At the PBEsol level, Zr4VC5 (R-3m) (+0.75% biaxial strain in the (0001) plane) shows a lattice parameter a of 3.262 Å, a unit-cell edge length c of 39.20 Å, a density of 6.565 g/cc, an average nearest-neighbor distance of 2.279 Å, a smallest first-neighbour distance of vanadium of 2.186 Å and a distance from vanadium to the furthest atom in its first coordination sphere of 2.186 Å.

At the PBEsol level, a nanosheet of TaSe₂ shows a workfunction of 4.68 eV.

At the r2SCAN+rVV10 level, PtTi (Pm-3m) (on the lattice of HfPt) shows an electronic density of states near the Fermi level (within about 0.2 eV) of 1.454 states/eV per atom and a mean Fermi speed of 3.654 10⁵ m/s.

According to MACE-MPA-0 (machine-learned potential), C54 TiSi₂ (-1.5% uniaxial strain along [100]) has a strain energy per atom of 2.263 meV per atom and a uniaxial stress σ (positive in tension) of -3.533 GPa.

At the PBE level, RuCoPt₂Si₄ (Pm) shows a mean atomic volume of 14.0 Å3/atom.

At the PET-OMat-S (machine-learned potential) level, MnMgSeTe (Pm) (+1% uniaxial strain along [001]) shows a strain energy per atom of 0.524 meV per atom and a uniaxial stress σ (positive in tension) of 0.702 GPa.

At the LDA (VWN) level, Mg₄SiGe (P4/mmm) (+1.5% uniaxial strain along [100]) (remark: doubtful: the gap is so narrow that the bands may be crossed or inverted) shows a theoretical minimum direct energy gap of 0.050 eV.

At the PBE level, SnFe₂HfSb (I4mm) (remark: not the ground state) shows a theoretical energy gap of 0.00 eV.

According to HSEsol, Cd₂SeTe (R3m) has a theoretical energy gap of 0.96 eV.

According to PBE, GaAl₃O₆ (Cm) (+3% biaxial strain in the (010) plane) has a distance from oxygen to the furthest atom in its first coordination sphere of 2.115 Å and an ε⊥ (normal to the (010) plane) of -1.302 %.

According to PET-OMAD-S+D3(BJ) (machine-learned potential), Sb₂SSeTe (R3m) (remark: without LO-TO splitting) has a maximum zone-center phonon frequency (no LO-TO splitting) of 236 cm-1.

According to PBEsol, Ta₂LaNaO₆ (P4/mmm) (-1% biaxial strain in the (110) plane) has an electronic density of states near the Fermi level (within about 0.2 eV) of 0.260 states/eV per atom, a strain energy per atom of 2.792 meV per atom and an average in-plane stress (tensile positive) of -3.369 GPa.